Computed values

Within r²SCAN+D3(BJ)-ATM+SOC, the Ta-Nb-Zn compound Ta3NbZn12 in P-6m2, No. 187 (remark: doubtful: it includes the strain energy of another functional's geometry) is found to have an E_mix (ref. TaZn3 and NbZn3, both P-6m2) of 1.570 meV/atom.